Calculated properties

compound  space group  method  result
CoMoTi$_2$  P4/mmm  r²SCAN  interband imaginary permittivity ε″ at 0.5 eV 80; interband imaginary permittivity ε″ at 0.75 eV 45; interband imaginary permittivity ε″ at 1 eV 28; interband imaginary permittivity ε″ at 1.25 eV 25; interband imaginary permittivity ε″ at 1.5 eV 25; interband imaginary permittivity ε″ at 2 eV 29
MgAg$_3$Y$_2$Se$_6$  C2/m  r²SCAN  minimum Mg–Se interatomic distance 2.69 Å; minimum Ag–Se interatomic distance 2.74 Å; minimum Y–Se interatomic distance 2.83 Å
Cu$_2$Y$_5$Sb  I4/mcm  r²SCAN  B$_0$ 64 GPa
VHfCe$_2$N$_5$  Cmc2$_1$  r²SCAN  local magnetic moment on V 0.52 μB